Calculated properties

Q: What does rev-vdW-DF2 give for the conversion of adsorbed TaBr5 and adsorbed AlCl2 into adsorbed TaBr4 and adsorbed AlBrCl2 on Al-terminated Al3Ta(110) (remark: further bonds break past the saddle)?
A: The Ta-Br bond length in the transition state (breaking bond) is 3.09 Å, the forming Br-Al bond distance at the TS is 3.09 Å, the rigid-slab imaginary frequency at the first-order saddle point, given as a positive number is 58 cm⁻¹, the q_ads(TS), net Bader charge is -2.71 e and the ΔE_ZPE‡ for the forward reaction is -0.01 eV.

Task: estimate the rev-vdW-DF2 result for Ta(NH3)Br4* dissociation to Ta(NH3)Br3* + Br* over ε-TaN(10-11) with N termination.
Answer: Ta-Br bond length in the transition state (breaking bond) 3.17 Å, rigid-slab imaginary frequency at the first-order saddle point, given as a positive number 20 cm⁻¹, q_ads(TS), net Bader charge -0.45 e and ΔE_ZPE‡ for the forward reaction 0.00 eV